| Crystal | Case | Method | Remark | Result |
|---|---|---|---|---|
| Ni-doped monoclinic ZrO2 (P21/c) with Ni on 6.25% of cation sites and charge-compensating vacancies on 3.12% of O sites | fully relaxed, single Zr30Ni2O62 SQS | r²SCAN+rVV10 | - | average QTAIM atomic charge of Ni 1.31 e; average QTAIM atomic charge of Zr 2.68 e; average QTAIM atomic charge of O -1.34 e |
| rutile germanium(IV) oxide | substitutional W on the Ge site, charge +2, atom: Ge with 6 O at 1.84 to 1.95 Å, 3.0 Å from the defect | r²SCAN ΔSCF | such values missed their lab check | EB(Ge 2p) − EB(Ge 2p, perfect crystal) 0.86 eV; initial-state contribution to the Ge 2p core-level shift relative to the perfect crystal 0.92 eV; core-hole screening component of the germanium 2p XPS chemical shift vs. the defect-free crystal -0.06 eV |
| [InF2(H2O)4]⁺(aq) | octahedral, spin multiplicity 1 | B3LYP-D4/C-PCM with no outer waters | a structure keeps a stray imaginary mode | In–F bond length 2.032 Å; length of the shortest In–OH₂ bond 2.250 Å; maximum In–O distance to coordinated water 2.256 Å |
| the gas-phase dissociative electron attachment e⁻ + GeMe2F → GeMeF⁻ + CH3 | - | CCSD(T)//ωB97X-D3(BJ) | not checked against measurements | 0 K thermochemical limit for the reaction 1.00 eV |